DFT results

Task: estimate the r2SCAN result for Al0.75Sc0.25N (wurtzite), Y content 2.08% of cation sites (cell relaxed to zero stress, single Al35Sc12YN48 SQS, all units switched together via the layered hexagonal phase) (remark: not checked against measurements).
Answer: ΔEsw (switching barrier) 132.0 meV per formula unit and energy of the switched state relative to the initial state, with the dopant sites unchanged 8.3 meV per formula unit

Task: estimate the r2SCAN result for Al0.75Sc0.25N (wurtzite), B content 8.33% of cation sites ((0001) film, -3% biaxial strain, one Al32Sc12B4N48 SQS, lowest-barrier unconstrained switching path found, 48 f.u.) (remark: not checked against measurements).
Answer: ΔEsw (switching barrier) 55.2 meV per formula unit

Task: estimate the LDA result for cation-codoped polar orthorhombic ZrO2 containing Y (6.25% of cation sites) and Ta (6.25% of cation sites) (uniform cation-plane-crossing switching path through Pbcm (oxygen crosses), (001) film, ε_biax = -2%, one quasirandom Zr28Y2Ta2O64 cell) (remark: not checked against measurements).
Answer: ΔEsw (switching barrier) 121.3 meV per formula unit, energy of the switched state relative to the initial state, with the dopant sites unchanged -0.5 meV per formula unit and half of the polarisation reversal 2P_s along the c-axis 66.3 μC cm⁻²

Q: What does r2SCAN give for polar orthorhombic (Pca21) HfO2 with Y on 3.12% of the cation sites and F on 1.56% of the anion sites (stress-free, one quasi-random Hf31YO63F cell, uniform polarization reversal with oxygen crossing the cation planes, through Pbcm) (remark: not checked against measurements)?
A: The ΔEsw (switching barrier) is 177.5 meV per formula unit, the energy of the switched state relative to the initial state, with the dopant sites unchanged is -0.1 meV per formula unit and the half of the polarisation reversal 2P_s along the c-axis is 68.3 μC cm⁻².

Task: estimate the PBEsol result for polar orthorhombic (Pca21) Hf0.5Zr0.5O2 ((001) film at +2% biaxial strain, one quasi-random Hf16Zr16O64 cell, uniform polarization reversal with the polar and spacer layers swapping roles) (remark: not checked against measurements).
Answer: ΔEsw (switching barrier) 17.9 meV per formula unit and half of the polarisation reversal 2P_s along the c-axis 46.9 μC cm⁻²

Q: What does r2SCAN give for Ba-doped polar orthorhombic HfO2 (Pca2₁) with Ba on 3.12% of cation sites and charge-compensating vacancies on 1.56% of O sites ((111) film, +2% biaxial strain, one Hf31BaO63 SQS, lowest-barrier unconstrained switching path found, 32 f.u.) (remark: not checked against measurements)?
A: The ΔEsw (switching barrier) is 32.5 meV per formula unit.

Q: What does HSE06 on r2SCAN+rVV10 geometries give for the polar Pca2₁ phase of ZrO2 with 6.25 cat.% Ti ((001) thin film, in-plane biaxial strain 0%, one Zr30Ti2O64 quasirandom supercell, homogeneous ferroelectric switching with the path passing through the tetragonal polymorph) (remark: not checked against measurements)?
A: The ΔEsw (switching barrier) is 38.1 meV per formula unit.

Q: What does PBEsol give for Cd-doped polar orthorhombic HfO2 (Pca2₁) with Cd on 9.38% of cation sites and charge-compensating vacancies on 4.69% of O sites (stress-free, one Hf29Cd3O61 SQS, homogeneous ferroelectric reversal, oxygen shifting across the cation planes via the Pbcm phase) (remark: not checked against measurements; includes an atom's hop to another site)?
A: The ΔEsw (switching barrier) is 167.0 meV per formula unit, the energy of the switched state relative to the initial state, with the dopant sites unchanged is 23.8 meV per formula unit and the half of the polarisation reversal 2P_s along the c-axis is 69.3 μC cm⁻².

Q: What does r2SCAN+rVV10 give for Al-doped polar orthorhombic HfO2 (Pca2₁) with Al on 6.25% of cation sites and charge-compensating vacancies on 1.56% of O sites ((001) thin film, in-plane biaxial strain +2%, one Hf30Al2O63 quasirandom supercell, homogeneous ferroelectric switching with the path passing through the tetragonal polymorph) (remark: not checked against measurements; the path passes a structure below both polar states; the tetragonal structure is no minimum here, so the path may pass by others)?
A: The ΔEsw (switching barrier) is 34.7 meV per formula unit.

Q: What does PBEsol give for wurtzite AlN co-doped with Be (4.17% of cation sites) and Hf (4.17% of cation sites) (cell relaxed to zero stress, single Al44Be2Hf2N48 SQS, all units switched together via the layered hexagonal phase) (remark: not checked against measurements)?
A: The ΔEsw (switching barrier) is 169.7 meV per formula unit, the energy of the switched state relative to the initial state, with the dopant sites unchanged is -0.4 meV per formula unit and the half of the polarisation reversal 2P_s along the c-axis is 131.3 μC cm⁻².

Task: estimate the r2SCAN+rVV10 result for polar orthorhombic (Pca21) HfO2 with Ca on 3.12% of the cation sites and compensating vacancies on 1.56% of the O sites ((111) film at +1% biaxial strain, one quasi-random Hf31CaO63 cell, uniform polarization reversal with oxygen crossing the cation planes, through Pbcm) (remark: not checked against measurements).
Answer: ΔEsw (switching barrier) 168.7 meV per formula unit, energy of the switched state relative to the initial state, with the dopant sites unchanged -0.5 meV per formula unit, half of the polarisation reversal 2P_s along the c-axis 67.9 μC cm⁻² and out-of-plane spontaneous polarization 39.1 μC cm⁻²

Q: What does r2SCAN+rVV10 give for polar orthorhombic (Pca21) ZrO2 with Te on 3.12% of the cation sites (stress-free, one quasi-random Zr31TeO64 cell, lowest unconstrained path found for polarization reversal in 32 formula units) (remark: not checked against measurements)?
A: The ΔEsw (switching barrier) is 46.0 meV per formula unit.

Q: What does HSE06 on r2SCAN+rVV10 geometries give for Y-doped polar orthorhombic Hf0.5Zr0.5O2 (Pca2₁) with Y on 6.25% of cation sites and charge-compensating vacancies on 1.56% of O sites (uniform cation-plane-crossing switching path through Pbcm (oxygen crosses), (001) film, ε_biax = +1%, one quasirandom Hf15Zr15Y2O63 cell) (remark: not checked against measurements)?
A: The ΔEsw (switching barrier) is 183.7 meV per formula unit.

Q: What does r2SCAN give for the polar Pca2₁ phase of HfO2 with 18.8 cat.% Ti (stress-free, one Hf26Ti6O64 SQS, homogeneous ferroelectric reversal, oxygen shifting across the cation planes via the Pbcm phase) (remark: not checked against measurements)?
A: The ΔEsw (switching barrier) is 134.7 meV per formula unit, the energy of the switched state relative to the initial state, with the dopant sites unchanged is -1.6 meV per formula unit and the half of the polarisation reversal 2P_s along the c-axis is 75.2 μC cm⁻².

Task: estimate the HSE06 on r2SCAN+rVV10 geometries result for AlN (wurtzite), Sc content 50% of cation sites ((0001) film, -1% biaxial strain, one Al24Sc24N48 SQS, lowest-barrier unconstrained switching path found, 48 f.u.) (remark: not checked against measurements).
Answer: ΔEsw (switching barrier) 47.3 meV per formula unit

Task: estimate the PBEsol result for lanthanum-doped wurtzite AlN (16.7% of cation sites) with dopants only in alternate basal planes (zero stress, Al40La8N48 supercell, homogeneous polarization switching via the layered hexagonal phase) (remark: not checked against measurements).
Answer: ΔEsw (switching barrier) 267.6 meV per formula unit, energy of the switched state relative to the initial state, with the dopant sites unchanged 0.0 meV per formula unit and half of the polarisation reversal 2P_s along the c-axis 120.8 μC cm⁻²